Computed values

According to AM05, FeCr₂ (Cmcm) (remark: doubtful: it includes the strain energy of another functional's geometry) has a relative energy E_rel (reference: Fmmm structure) of 44.05 meV atom⁻¹.